{"formula": "amorphous HfO2 with 6.7 OH per nm²", "case": "reaction C7H8N* + H* → toluidine at a full inhibitor layer of p-toluidine (bound by toluidine + OH* → C7H8N* + H2O; 4.2 per nm²), 1.19 nm² cell", "xc": "r2SCAN+rVV10", "remark": "this method missed its lab check on layers' densities and losses; one patch of a glass that a learned potential made", "energy barrier [eV]": 0.66, "energy of reaction to the adsorbed products [eV]": 0.32, "ΔEr (gaseous product desorbed) [eV]": 1.54, "energy cost of desorbing the volatile by-product [eV]": 1.22}
{"formula": "bare W(110)", "case": "bis(cyclopentadienyl)dimethylhafnium adsorbed on a full inhibitor layer of aniline (bound by aniline → C6H6N* + ½ H2; 2.7 per nm²), 1.48 nm² cell", "xc": "r2SCAN+rVV10", "remark": "its electronic state is in doubt", "min. d(H···H) between adsorbate and inhibitor [Å]": 2.06, "elevation of the precursor's Hf above the highest non-hydrogen atom of the undisturbed layer [Å]": 1.7, "Bader charge of the adsorbate [e]": 0.00}
{"formula": "NH/TiN(111) (1 ML, adsorbed at the next-layer N sites)", "case": "tricarbonyl(2,3-dimethylbutadiene)ruthenium adsorbed, surface cell area 0.93 nm²", "xc": "r2SCAN+rVV10", "remark": "not checked against measurements", "molecular adsorption energy, E(surface + molecule) − E(surface) − E(molecule) [eV]": -0.67}